Calculated properties

| compound | symmetry | case | method | remark | result |
|---|---|---|---|---|---|
| tetragonal Ti2V2Mn(101) | I4/mmm | slab thickness = 11.8 Å | DFT (LDA) | doubtful: it includes the strain energy of another functional's geometry | surface energy σ 2.73 J m-2 |
| monoclinic HfAu5 | C2/m | - | HSE12s | - | electronic DOS in a window of about ±0.2 eV centered on the Fermi energy 0.363 states/eV per atom |